First-principles data

When Sr$_{2}$CuTeS$_{5}$ in Cmc2$_{1}$, No. 36 is calculated with r²SCAN, the electrons per atom (filled shells, Cu 3d) is 9.5, the band centre from the valence band top (filled shells, Cu 3d) is -2.61 eV, the electrons per atom (filled shells, Te 5s) is 1.9, the band centre from the valence band top (filled shells, Te 5s) is -11.61 eV, the electrons per atom (filled shells, Te 5p) is 3.0 and the electrons per atom (filled shells, S 3p) is 5.0. We ran r²SCAN on Y2CuAu3 in P4mm and found that its electrons per atom (filled shells, Y 4d) is 2.3, its band centre from the Fermi level (filled shells, Y 4d) is -2.85 eV, its electrons per atom (filled shells, Cu 3d) is 9.8, its band centre from the Fermi level (filled shells, Cu 3d) is -2.84 eV, its electrons per atom (filled shells, Au 5d) is 9.6 and its band centre from the Fermi level (filled shells, Au 5d) is -4.94 eV. When Y$_{2}$CuGe$_{2}$ in C2/m, No. 12 is calculated with r²SCAN, the electrons per atom (filled shells, Ge 4p) is 3.1 and the band centre from the Fermi level (filled shells, Ge 4p) is -2.92 eV. When Hf$_{3}$Pd$_{2}$PtAl$_{3}$ in P-6, No. 174 is calculated with r²SCAN, the electrons per atom (filled shells, Hf 5d) is 2.9, the band centre from the Fermi level (filled shells, Hf 5d) is -2.65 eV, the electrons per atom (filled shells, Pd 4d) is 9.2, the band centre from the Fermi level (filled shells, Pd 4d) is -4.23 eV, the electrons per atom (filled shells, Pt 5d) is 8.8 and the band centre from the Fermi level (filled shells, Pt 5d) is -4.38 eV. We ran r2SCAN+U on LiFeMoO$_{4}$Cl in P2$_{1}$/m, No. 11 and found that its electrons per atom (filled shells, Cl 3p) is 5.7 and its band centre from the valence band top (filled shells, Cl 3p) is -2.79 eV. When lead pyroantimonate in Ima2, No. 46 is calculated with r²SCAN, the electrons per atom (filled shells, Pb 6s) is 1.9, the band centre from the valence band top (filled shells, Pb 6s) is -5.33 eV, the electrons per atom (filled shells, Pb 6p) is 0.9, the band centre from the valence band top (filled shells, Pb 6p) is -3.33 eV, the electrons per atom (filled shells, Sb 5s) is 0.7 and the band centre from the valence band top (filled shells, Sb 5s) is -8.75 eV. We ran r²SCAN on Y$_{4}$CrGa$_{12}$ in Im-3m, No. 229 and found that its electrons per atom (filled shells, Ga 4p) is 2.0 and its band centre from the Fermi level (filled shells, Ga 4p) is -3.26 eV. When KAuGeS$_{3}$ in P2$_{1}$/c, No. 14 is calculated with r2SCAN+rVV10, the electrons per atom (filled shells, Ge 4p) is 2.2, the electrons per atom (filled shells, S 3p) is 4.7 and the band centre from the valence band top (filled shells, S 3p) is -2.38 eV.